compound, space group, case, functional, remark, result
bond scission of adsorbed SiCl(CH3)2 that gives Si(CH3)2* and Cl* on ruthenium (0001), -, -, optB88-vdW//rev-vdW-DF2, the same calculation in rev-vdW-DF2 missed its lab check, activation energy from the adsorbed reactant 0.05 eV
non-symmetric 42° grain boundary on (5 -1 2)_1/(2 -1 -1)_2 in RhSi of the MnP type, -, -, DFT-PBEsol, not checked against measurements; a lower structure may exist, grain-boundary energy γ_GB 1.15 J/m²
amorphous In2O3, -, "O atom (neighbours In at 2.16 Å (which has 5 O), In at 2.16 Å (5 O), In at 2.17 Å (5 O), In at 2.24 Å (7 O)), defect-free, quenched sample 1, rearranged to a lower form, 1 eV broadening, energy scale calibrated to ZnO's measured peak", r2SCAN with a full core hole, such values missed their lab check; a learned potential made the glass, "oxygen K-edge photoabsorption onset (defined by σ reaching 0.25 Mb) 531.65 eV; O K-edge XAS intensity-weighted average energy (IWAE, 528–548 eV) 538.43 eV; E_peak (O K-edge XAS, peak 1 of 3) 533.3 eV; energy of the 2nd of 3 peaks in the O K-edge XANES 540.3 eV; O K-edge photoabsorption peak location (no. 3 of 3) 543.9 eV"
decomposition of SiHOH* to OH* + SiH* on the Si-terminated (10-11) facet of hexagonal-phase MoSi2, -, -, rev-vdW-DF2, -, "r(O···Si) of the scissile bond in the transition structure 2.21 Å; rigid-slab imaginary frequency at the first-order saddle point, given as a positive number 139 cm⁻¹; Bader charge on the adsorbate in the transition state (net) -0.57 e; ΔE_ZPE‡ for the forward reaction -0.03 eV"
polar orthorhombic hafnium oxide, Pca2_1, "diffusion of Hf-site Si via Hf vacancies, path: the lowest for long-range travel along one line, charge -4", DFT-r2SCAN, a rival form or path lies close; not checked against measurements, "activation volume for migration (positive when the barrier increases with pressure) -7.7 Å3; dE_m/dε for in-plane biaxial strain, (001) plane (ε > 0 in tension) 215 meV/%; dE_m/dε (uniaxial stress ∥ [100], tensile ε > 0) 12 meV/%"
free-standing (11-20) film of 4 cation layers cut from hexagonal (P-3m1) La2O3, -, "indices defined for lattice constants 3.9, 3.9, 6.1 Å, nothing adsorbed", r2SCAN+rVV10, the same calculation in HSE06 missed its lab check; the k-mesh can miss a band edge, ionization energy from the bulk VBM averaged over both surfaces 4.30 eV
amorphous InGaZnO4 of low density (5.24 g/cm³), -, "O atom (bonded to 3 In and 1 Zn; 2.65 Å from the defect) at an O vacancy (charge +2; the missing O was bonded to 2 In and 2 Zn; nearest metals Zn at 2.3 Å, Zn at 3.1 Å, In at 3.1 Å and In at 3.2 Å)", HSE06 on r2SCAN geometries, "such values missed their lab check; a learned potential made the glass; the sign means little, as η is near 1", ¹⁷O quadrupolar coupling constant C_Q 2.04 MHz
elementary step SiHCH3* + * → CH3* + SiH* on Si-terminated CoSi2(111), -, -, optB88-vdW//rev-vdW-DF2, not checked against measurements, ΔE_rxn (species adsorbed separately) 0.20 eV
gaseous RuCp(SiH3)(CO)2⁻, -, "doublet, anion of: dicarbonyl(cyclopentadienyl)(silyl)ruthenium", ωB97X-D3(BJ), -, total Hirshfeld spin population of the C5H5 fragment 0.18; spin population on the SiH3 fragment from Hirshfeld analysis 0.02; lowest Hirshfeld spin population among the carbonyl ligands 0.09; highest CO ligand spin population (Hirshfeld) 0.32
"NaCl-type GaN with Zr on 6.25% of cation sites, compensated by 2.08% cation-site vacancies", -, "stress-free, Ga44Zr3N48 SQS supercell, one configuration", DFT (LDA), the same calculation in r2SCAN+rVV10 missed its lab check, energy relative to the wurtzite phase 696.8 meV per formula unit
bimolecular gas-phase O-transfer step from MoO3 + CO to MoO2 + CO2, -, -, transition-state theory with Eckart tunneling on ωB97M-V//ωB97X-D3(BJ), "this method missed its lab check on rates; in ωB97M-V at 300 °C it's limited by the products' separation, so only an upper bound; part of the path wasn't followed, so the barrier may be higher; needs a change of spin, so may be far slower; overstated, as the saddle lies below the reactants; the pair may be trapped as a complex", base-10 logarithm of the high-pressure-limit probability of reaction per collision on the singlet potential energy surface at 100 °C -2.8; base-10 logarithm of the high-pressure-limit probability of reaction per collision on the singlet potential energy surface at 200 °C -2.2; base-10 logarithm of the high-pressure-limit probability of reaction per collision on the singlet potential energy surface at 300 °C -1.8; base-10 logarithm of the high-pressure-limit probability of reaction per collision on the singlet potential energy surface at 400 °C -1.6
sublimation Ga2(dmae)2(Me)4(s) → Ga2(dmae)2(Me)4(g), -, "molecular crystal, space group Pna21, hypothetical packing copied from the In analogue", rev-vdW-DF2, "this method missed its lab check on differences between like compounds; probably too high, as the crystal has no thermal expansion or disorder", "ΔS_sub(298 K, 1 bar) 241 J/(mol K)"
amorphous In-Ga-Zn oxide (In:Ga:Zn = 4:2:3), -, "O atom (bonded to 2 In and 2 Zn; 3.63 Å from the defect) at interstitial H (charge -1; as a hydroxyl; nearest metals Zn at 2.4 Å, In at 2.6 Å, In at 2.6 Å, In at 3.0 Å and In at 3.0 Å)", LAK on r2SCAN geometries, "such values missed their lab check; a learned potential made the glass; it may ionize in a larger cell; metals trap two of the electrons, and in HSE06 such forms are almost never as stable as charge +1; includes a lasting rearrangement of the glass; the sign means little, as η is near 1", ¹⁷O quadrupolar coupling constant C_Q 1.59 MHz
the aqueous reaction HF + Si(OH)(OSiH3)3 → SiH3(OH) + SiF(OH)(OSiH3)2, -, "undissociated molecules at 1 mol/L in pure water, no explicit solvent", ωB97M-V/SMD//B3LYP-D4, checked against only a few measurements; the continuum hydrates HF too weakly, G(products) − G(reactants) at 25 °C -27.0 kJ mol⁻¹; electronic reaction energy ΔE -20.9 kJ mol⁻¹
gaseous CuMe2⁺, -, "singlet, rearranged, cation of: dimethylcopper", ωB97X-D3(BJ), -, Hirshfeld partial charge on copper 0.75 e
neutral Br atom interacting with a neutral Tl atom in vacuum, -, "state: lowest found, energy reference: free atoms", scalar-relativistic ωB97M-V, not checked against measurements, potential energy of interaction with the atoms 0.8 Å apart 639.1 eV; potential energy of interaction with the atoms 0.9 Å apart 393.5 eV; potential energy of interaction with the atoms 1 Å apart 245.4 eV
Cu2O(100) with 5.6 bridging OH per nm² (a model of copper's native oxide), -, "reaction O-[C4H12NSi]* + Hf(NMe2)4 → O-Hf(NMe2)3* + [C4H12NSi]NMe2 (Hf(NMe2)4 = tetrakis(dimethylamido)hafnium) at a full inhibitor layer of bis(dimethylamino)dimethylsilane (bound by SiMe2(NMe2)2 + H* → SiC4H12N* + C2H7N; 1.4 per nm²), less one molecule per cell,, 1.43 nm² cell", optB88-vdW//r2SCAN+rVV10, not checked against measurements, TS energy relative to separated reactants 0.30 eV; activation barrier relative to the adsorbed state 1.91 eV; E(adsorbed products) − E(separated reactants) -0.07 eV; ΔE_r for non-interacting reactants going to non-interacting products -0.50 eV
"V_O near the a-SiO2/a-InGaZnO4 interface, model 2", -, "1.8 Å into the amorphous SiO2 from interface 2, total charge 0, reaction: the O vacancy + H2 → 2 H on its cations", r2SCAN+rVV10, one path at one site in one model; not checked against measurements, energy change from the isolated neutral site and gaseous H2 to the initial state -0.10 eV; relative energy of the transition state (zero: separated neutral site and H2 gas molecule) 1.58 eV; formation energy of the final state from the neutral site and gas-phase H2 -0.36 eV
"OH adsorbed on bare θ-TaN(0001), ending in Ta", -, "coverage 1.12 per nm², reacted: split into O (on Ta) and H (on Ta), 1 O-H bond opened", rev-vdW-DF2, "the same calculation in r2SCAN+rVV10 missed its lab check; the surface is metastable, as it has a lower form; other products may be lower", reactive adsorption energy from the gas (negative if exothermic) -7.33 eV
reaction 5/2 [Al(N(CH3)2)3]2(g) + TiF4(g) → TiAl(s) + 4 AlF(g) + 15/2 HN(CH3)2(g) + 15/2 CH3NCH2(g), -, -, RPBE//rev-vdW-DF2, "this method missed its lab check, putting depositions too far uphill", electronic reaction energy ΔE_r 16.30 eV; reaction free energy at 200 °C with each gas at 1 bar 2.74 eV; reaction free energy at 300 °C with each gas at 1 bar 0.14 eV; reaction free energy at 400 °C with each gas at 1 bar -2.44 eV
a free-standing (001) film of 6 cation layers cut from monoclinic (P21/c) HfO2, -, "2×1 cell, bare, doped with 2 La for Hf and 1 O vacancy per 53 Å² cell, dopants in the outermost cation layer", PBEsol on r2SCAN+rVV10 geometries, the same calculation in r2SCAN+rVV10 missed its lab check; includes a lasting rearrangement of the host; the doped film is only metastable with the dopants in the middle, seg. energy w.r.t. mid-film (negative means favorable) -1.847 eV per La
beta-gallium oxide, -, "vacancy-N pair (VGa–NO), charge -1, spin 1/2, on the Ga site with 4 O at a mean 1.84 Å and the O site with 3 Ga at a mean 1.87 Å, about C1 symmetry, nucleus: Ga with 6 O at 1.93 to 2.05 Å, 2.9 Å from the atom with the most spin", r2SCAN on HSE06 geometries, this charge is never the stable one; the isotropic part lacks core polarization; in a test radical the isotropic part was over 25% off the all-electron value, ⁶⁹Ga isotropic hyperfine coupling 17.6 MHz; ⁶⁹Ga anisotropic hyperfine parameter b (A∥ = a + 2b) 2.40 MHz
F⁻-induced Ge–H bond scission in the SiGe model cluster Ge(SiH3)(OH)2–H in water, -, "3 additional explicit water molecules, 1 M etchant, associative mechanism", r2SCAN-D4/SMD//B3LYP-D4, this method missed its lab check; the change with temperature is unreliable; ωB97M-V's barriers for Ge and SiGe are far above those from measured etch rates, "log₁₀(k_TST/s⁻¹) per bond (80 °C, [etchant] = 1 M) -5.6"
cubic perovskite strontium titanate, -, Zn replacing Sr (ZnSr), DFT-HSE06, -, minimum stable charge state 0.00 e